r2SCAN+rVV10 predicts that ordered GeSe0.5S0.5 [Pmc21] has a shear elastic modulus of 22 GPa and a Young modulus of 53 GPa. r2SCAN meta-GGA gives AuCu3-type USn3 a shear elastic modulus of 30 GPa and a Young modulus of 78 GPa. r2SCAN meta-GGA predicts that SrV4O9 [P4/n] has a shear elastic modulus of 39 GPa and a Young modulus of 95 GPa. r2SCAN+rVV10 gives Na2VS2F [P-3m1] a shear elastic modulus of 39 GPa and a Young modulus of 96 GPa.